Calculations on an isolated Mn adatom on F-covered Si(111) (F bound 1:1 to the top-layer Si atoms) with r2SCAN+rVV10 (remark: this method missed its lab check on metal adatoms; functionals disagree on its spin; an idealized termination) yield an adsorption energy from the free atom (negative if bound) of -1.063 eV. With PBEsol, we obtain for Au_1 on Rh(111) (remark: the same calculation in r2SCAN+rVV10 missed its lab check on metal adatoms) an adsorption energy from the free atom (negative if bound) of -3.373 eV. Calculations on a single W atom adsorbed on the Au(111) surface at a biaxial tensile strain of 1.5% with RPBE (remark: the same calculation in r2SCAN+rVV10 missed its lab check on metal adatoms; the adatom is metastable, as it's lower once it enters or rearranges the surface) yield an adsorption energy from the free atom (negative if bound) of -2.811 eV. Calculations on a single Sn adatom on the adsorbate-free Ti-terminated TiN(111) face with r2SCAN+rVV10 (remark: this method missed its lab check on metal adatoms; the slab's magnetism may be an artefact) yield an adsorption energy from the free atom (negative if bound) of -4.528 eV. With r2SCAN+rVV10, we obtain for F_1 on Ir(100) (remark: not checked against measurements) an adsorption energy from the free atom (negative if bound) of -3.841 eV. With RPBE, we obtain for a single Sb adatom on Ti(0001) (remark: not checked against measurements) an adsorption energy from the free atom (negative if bound) of -3.954 eV. With PBEsol, we obtain for an isolated Hf adatom on a 1T-ZrS₂ monolayer (remark: the same calculation in r2SCAN+rVV10 missed its lab check on metal adatoms) an adsorption energy from the free atom (negative if bound) of -6.430 eV.